First-principles data

When ZrWC2 [P4/mmm] is calculated with DFT (PBEsol), the enthalpy of formation is -0.38 eV/atom.

We ran DFT-LDA on BaMn2SnO6 [P4/mmm] (at 3 GPa) and found that its D(E) averaged from about 0.2 eV below to about 0.2 eV above E$_{F}$ is 0.265 states/eV per atom, its spin polarization ratio near the Fermi energy is 44.85 % and its largest on-site spin moment is 2.724 μ_B.